DFT results

Mo₉NiSi₆ [I-42m, #121] | r2SCAN | shear modulus: 116 GPa | Young's modulus: 302 GPa
SrNdSi₄ [I-4m2, #119] | isotropic Eliashberg theory in r2SCAN | superconducting temperature by isotropic Eliashberg theory: 2.1 K
Bi₂MgTe₄ [R-3m, #166] | strained cells' stresses (r2SCAN+rVV10) | longitudinal modulus, as AMSET was given it: 57 GPa
NaInS₂ [R-3m, #166] | r2SCAN with independent particles and HSE06's gap, where absorption reaches 1 per μm (remark: by direct transitions alone, 0.83 eV above the indirect gap) | photon energy at which absorption reaches 1 per μm: 3.72 eV
orthorhombic tin monosulfide [Pnma, #62] | HSE06 with spin-orbit coupling where it matters, averaged at 300 K | mean hole mass in HSE06: 0.48 mₑ; vs observed: hole mass = 0.95 m_e (orthorhombic, density-of-states)
Al₄SbAs₃ [P-43m, #215] | r2SCAN+rVV10 | lattice thermal conductivity in its best direction at 300 K by the Boltzmann equation in r2SCAN: 52.79 W/(m K)
Ca₂ZrO₄ [C2/m, #12] | DD-RSH-CAM with spin-orbit coupling | calculated excess of the least direct gap over the band gap by DD-RSH-CAM: 0.00 eV
AuGaSe₂ [Cc, #9] | r2SCAN with spin-orbit coupling | spin splitting at the valence edge in r2SCAN: 11 meV | linear coefficient of the valence edge's spin splitting in r2SCAN: 0.22 eV Å | share of Rashba's pattern in the valence edge's spins in r2SCAN: 86 % | share of the valence edge's spins on one axis in r2SCAN: 75 % | overall share of the valence edge's spins on one axis in r2SCAN: 73 %
tellurobismuthite (bismuth telluride) | r2SCAN+rVV10 | density: 7.59 g/cm³ | cohesive energy: 2.79 eV/atom; vs observed: density = 7.7 g/cm³ (tetradymite), cohesive energy = 2.34 eV per atom (heats of formation)
Ca₃Ga₄O₉ [Cmm2, #35] | r2SCAN with the gap of HSE06, with independent particles | highest principal refractive index at 450 nm: 1.84
InGe2Te3 [Immm], (103) surface | r2SCAN+rVV10 | work function: 4.34 eV
TlIn₅S₇ [P2₁/m, #11], (101) face | r2SCAN+rVV10 | surface energy: 0.46 J/m2
Ag₂GaBS₄ [I-4, #82], (121) face | r2SCAN | surface energy: 0.53 J/m2
WGeAs [C2/m, #12] | r2SCAN | net magnetic moment: 0.00 μB/atom
NiIr₂ [Immm, #71] | Eliashberg theory (on r2SCAN's linear response, with PBEsol's spin-orbit correction) | Sommerfeld coefficient γ in r2SCAN, with any correction for spin-orbit coupling: 9.71 mJ/(mol K²) | superconducting temperature by anisotropic Eliashberg theory in r2SCAN, with any correction for spin-orbit coupling: 0.3 K | electron-phonon coupling λ: 0.38 | superconducting temperature by isotropic Eliashberg theory in r2SCAN, with any correction for spin-orbit coupling: 0.2 K | London penetration depth without defects in r2SCAN, with any correction for spin-orbit coupling: 40 nm | coherence length without defects in r2SCAN, with any correction for spin-orbit coupling: 1975 nm
Ni₆GaAs [P4/mmm, #123], (001) face | r2SCAN | work function: 4.29 eV
AgZnInTe₃ [I-42d, #122], temperature: 300 | r2SCAN | lattice thermal conductivity along c at 300 K by the Boltzmann equation in r2SCAN: 1.94 W/(m K) | rise in the lattice thermal conductivity in r2SCAN at 300 K with one isotope of each element: 0.5 %
Ag₂CdSnTe₄ [I-42m, #121] | HSE06+D3 | calculated least direct gap: 0.70 eV | calculated band gap with spin-orbit coupling: 0.46 eV | density: 6.18 g/cm³ | energy above competing phases: 51 meV/atom
Cs₂SiSe₄ [C2/m, #12], (11-1) face | r2SCAN+rVV10 | ionization energy: 4.45 eV
La3ZnGe3 [Imm2] | r2SCAN | formation energy: -0.85 eV/atom
ZnBe₂Te₃ [Imm2, #44] | HSE06 with spin-orbit coupling | band gap by HSE06 with spin-orbit coupling: 2.39 eV
Ca₂PCl [R-3m, #166] | r2SCAN+rVV10 | formation energy: -1.96 eV/atom
Mg4Ga2N [I41/amd] | r2SCAN | net magnetic moment: 0.00 μB/atom
Mn4FeGe3 [P-31m], (10-10) surface | r2SCAN | surface energy: 1.37 J/m2